| Crystal | Space group | Case | Method | Remark | Result |
|---|---|---|---|---|---|
| BaHf(BO₃)₂ | R3̄c, rhombohedral | H interstitial defect, in the growth that favours it most | r2SCAN with HSE06 band edges | - | formation energy ΔEf with the Fermi level at the center of the bandgap 1.63 eV |
| Zn₃GaAlSe₆ | R3, rhombohedral | Si-for-Ga substitution | r2SCAN with HSE06 band edges | - | no. of unpaired e⁻ (charge +1) 0.00; no. of unpaired e⁻ (charge 0) 1; no. of unpaired e⁻ (charge -1) 0.00 |
| CaSb₂ | P2₁/m, monoclinic | (101̄) surface plane, Sb-terminated, with Sb beneath | r2SCAN+rVV10 | - | work function φ 4.53 eV |
| In₆Se₇ | P2₁/m, monoclinic | neutral In monovacancy, site 2e at 0.47 0.25 0.77, In-rich | r2SCAN+rVV10 | - | defect formation enthalpy ΔHf 0.75 eV |
| C15 ZrZn₂ | Fd3̄m, cubic | (110) surface plane, Zn-terminated, with ZrZn beneath | DFT (r2SCAN) | - | work function φ 4.41 eV |
| monoclinic Y₂MoO₆ | - | neutral Mo monovacancy, Mo-rich | DFT (r2SCAN) | - | total moment difference (final − initial) 0.0 μB |
| Cd₂TeSe | I4̄2d, tetragonal | Se monovacancy, in the growth that favours it most | r2SCAN+rVV10 with HSE06 band edges | further charges may be stable | formation energy ΔEf with the Fermi level at the center of the bandgap 1.45 eV |
| Al₂GeSe | I4̄2d, tetragonal | N-for-Se substitution, in the growth that favours it most | r2SCAN with HSE06 band edges | - | formation energy ΔEf with the Fermi level at the center of the bandgap 2.08 eV |
| Zr₄O | R3̄, rhombohedral | (101̄1) surface plane, terminated by a half-occupied layer of O, with Zr, Zr, Zr and O beneath | DFT (r2SCAN) | - | work function φ 3.19 eV |
| HfZrO₄ | Pc, monoclinic | Sr-for-Hf substitution adjacent to an O monovacancy, an ordered alloy | DFT (r2SCAN) | the host may rearrange around Sr_Hf–v_O(+2) | metastable (2+/+) charge transition level above the VBM -0.08 eV |
| MgCd₄S₅ | I4̄, tetragonal | Mg monovacancy | r2SCAN+rVV10 with HSE06 band edges | - | (2+/0) charge transition level above the VBM 0.73 eV; (2+/0) charge transition level below the CBM 1.86 eV; (-/2-) charge transition level above the VBM 1.40 eV; (-/2-) charge transition level below the CBM 1.19 eV |
| wurtzite AlAs | - | Al monovacancy | r2SCAN with HSE06 band edges | further charges may be stable | emission bandwidth at 300 K for electron capture by a center of charge -2 0.28 eV |
| zinc-blende BAs | - | migration of the vanadium interstitial, singly positive, unpaired electrons: 2 | RPA+ on HSE06's orbitals | this method missed its lab check | 3D migration barrier 2.59 eV |
| Heusler Co₂MnSi | Fm3̄m, cubic | (111) surface plane, Co-terminated, with Si beneath | DFT (r2SCAN) | - | work function φ 3.77 eV |
| Cs₂GeSe₄ | C2/m, monoclinic | (110) surface plane, Cs-terminated, with Se beneath, from the bulk band edges | r2SCAN+rVV10 | - | EA 2.45 eV |
| CoNi3Si8 | Pm-3m | dilute As solute | DFT (r2SCAN) | it replaces Si | enthalpy of dissolution per solute atom at saturation 1.08 eV; volume change 6.4 Å³ per solute atom |
| 1T-HfTe2 | P-3m1 | (0001) surface, ending in Te over Hf | r2SCAN+rVV10 | - | outward relaxation of surface Te atoms relative to the slab center 0.01 Å |
| Ca₂VO₄Cl | Pbcm, orthorhombic | H interstitial defect, in the growth that favours it most | r2SCAN with HSE06 band edges | - | formation energy ΔEf with the Fermi level at the center of the bandgap 0.84 eV |
| MgCdTe₂ | P4̄m2, tetragonal | Te antisite on the Cd site, in the growth that favours it most | r2SCAN+rVV10 with HSE06 band edges | further charges may be stable | formation energy at the VBM for charge state +2 0.69 eV; formation energy at the VBM for charge state +1 0.96 eV; formation energy at the VBM for charge state 0 1.64 eV; formation energy at the VBM for charge state -1 3.30 eV; formation energy at the VBM for charge state -2 4.96 eV |
| La₃AlTiS₇ | P6₃, hexagonal | (112̄0) surface plane, La-terminated, with LaS₂ beneath | DFT (r2SCAN) | - | site-projected magnetic moment of the outermost Ti atoms 1.19 μB |
| Ca₂Zr₇O₁₆ | R3̄, rhombohedral | (011̄2) surface plane, O-terminated, with O and Zr beneath, from the bulk band edges | DFT (r2SCAN) | - | VBM depth below vacuum 6.25 eV |
| zinc-blende ZnTe | - | diffusion of the P_Te-V_Te complex, singly negative | hybrid DFT (HSE06) | - | 3D migration barrier 2.54 eV; highest transition-state energy among solute hops 2.54 eV |
| β-Ga₂O₃ | - | C-for-O substitution adjacent to an In-for-Ga substitution | hybrid DFT (HSE06) | the host may rearrange around C_O–In_Ga(+2) | metastable (2+/+) charge transition level above the VBM 2.42 eV; metastable (2+/+) charge transition level below the CBM 1.76 eV |
| sulvanite-type Cu₃VTe₄ | - | Sb-for-Te substitution | r2SCAN+rVV10 with HSE06 band edges | - | no. of unpaired e⁻ (charge 0) 1; no. of unpaired e⁻ (charge -1) 0.00 |
| CrGa₄ | Im3̄m, cubic | (110) surface plane, terminated by 2 Ga, with CrGa₂ beneath | DFT (r2SCAN) | - | work function φ 3.44 eV |
| Cs₂Ba₃Cu₂Sb₂S₁₀ | C2/m, monoclinic | P-for-S substitution, site 8j at 0.06 0.14 0.74 | r2SCAN+rVV10 with HSE06 band edges | - | free-to-bound emission linewidth at 300 K (hole capture in charge state -1) 0.35 eV |
| Nb₃VS₆ | P6₃22, hexagonal | (101̄1) surface plane, S-terminated, with S, Nb, S, S, Nb, S, S, Nb, S and V beneath | DFT (r2SCAN) | - | work function φ 5.07 eV |
| wurtzite InSb | - | Zr-for-In substitution, in the growth that favours it most | r2SCAN+rVV10 with HSE06 band edges | - | formation energy at the VBM for charge state +1 1.61 eV; formation energy at the VBM for charge state 0 1.97 eV |
| K2NiF4-type Sr₂SnO₄ | I4/mmm, tetragonal | N-for-O substitution, site 4c at 0 0.5 0 | r2SCAN with HSE06 band edges | further charges may be stable | (3+/2+) charge transition level above the VBM 0.81 eV; (3+/2+) charge transition level below the CBM 3.70 eV; (2+/0) charge transition level above the VBM 1.49 eV; (2+/0) charge transition level below the CBM 3.02 eV; (0/-) charge transition level above the VBM 2.09 eV; (0/-) charge transition level below the CBM 2.42 eV |
| KNaThF6 | P-3 | (01-11) surface, ending in F over KF2, from the bulk band edges | DFT (r2SCAN) | - | VBM depth below vacuum 8.96 eV |
| SmZn | Pm3̄m, cubic | (111) surface plane, terminated by a half-occupied layer of Zn, with Sm beneath | DFT (r2SCAN) | - | work function φ 3.09 eV |
| AgPO₃ | P2₁/c, monoclinic | Cl-for-O substitution, site 4e at 0.12 0.49 0.67, in the growth that favours it most | r2SCAN with HSE06 band edges | - | formation energy ΔEf with the Fermi level at the center of the bandgap 1.61 eV |